Simulation summary

r2SCAN+rVV10 gives As2Cd2Mg (space group P42/nmc, no. 137) a formation enthalpy of -0.4 eV/atom.
r2SCAN+rVV10 gives O13P2W3 (space group P21/c, no. 14) a ratio of the highest to the intermediate plasma energy ħω_p of 1.3.
rev-vdW-DF2 predicts that Re3H (space group Immm) has a formation enthalpy of 0.2 eV/atom.
r2SCAN+rVV10 gives the (001) surface of PbS5 (space group P21/m) an E_vac − E_VBM of 5.3 eV.
G0W0 from r2SCAN predicts that CsGaS2-mC16 has an offset of the lowest direct bandgap above the fundamental bandgap in one-shot GW before excitonic corrections of 0.06 eV.
r2SCAN gives Cu2Nb (space group P6/mmm, no. 191) (spin polarization neglected) a bulk modulus B0 of 182 GPa.
r2SCAN gives the (100) surface of CoRu2B (space group Pnma) a surface energy γ of 2.7 J/m².
r2SCAN predicts that AlCo2Ga (space group Fm-3m, no. 225) has a magnetic moment per atom of 0.0 μB/atom.
r2SCAN gives the (01-14) surface of LiMgTi2TaC2O3 (space group P3m1) a surface energy γ of 1.3 J/m².
r2SCAN gives a (321)-oriented As4CuLaTh2 surface (space group I-42d, no. 122) (remark: perhaps lowered by a distortion) a surface energy γ of 1.1 J/m².
r2SCAN gives HfTiTaMo (space group F-43m) a calculated Eg of 0.0 eV.
r2SCAN gives WCoB (space group Pnma) a bulk modulus B0 of 357 GPa.
r2SCAN+rVV10 gives ReSeTe (space group F-43m, no. 216) a formation enthalpy of -0.3 eV/atom.
r2SCANh gives TiPdPb (space group F-43m) a calculated direct band gap of 1.61 eV, a density ρ of 9.86 g/cm3 and a decomposition energy ΔEd (compound minus competing phases) of -31 meV per atom.
r2SCAN gives Y2GeSe (space group R-3m) a density ρ of 5.45 g/cm3, a decomposition energy ΔEd (compound minus competing phases) of 17 meV per atom, a cohesive energy of the solid of 5.29 eV/atom and a D(EF) of 0.13 per eV per atom.
r2SCAN+rVV10 predicts that Sb2SnSr (space group I-42d, no. 122) has a V/N of 36 A^3/atom.